With PBE, we obtain for Fe3Rh [Pm-3n, cubic] a magnetization M of 2.22 μB per atom. In the lab, Fe0.75Rh0.25 (alloy) shows a saturation moment per atom of 2.39 μB (0 K).

With r2SCAN, we obtain for Cr3MoSe6 [R-3, rhombohedral] a formation energy from the elements of -0.72 eV atom⁻¹.